We ran r2SCAN on NbIrSn in F-43m and found that its B/G ratio is 2.39, its longitudinal acoustic velocity is 5.09 km/s, its S-wave velocity VS is 2.64 km/s, its mean acoustic wave velocity is 2.95 km/s, its Debye characteristic temperature is 325 K and its κph,min is 0.79 W/m-K.
When Pt6InAl in P4/mmm is calculated with r2SCAN (remark: metallic, and in good metals electrons carry most of the heat), the B/G ratio is 3.06, the longitudinal acoustic velocity is 4.34 km/s, the S-wave velocity VS is 2.07 km/s, the mean acoustic wave velocity is 2.33 km/s, the Debye characteristic temperature is 278 K and the κph,min is 0.76 W/m-K.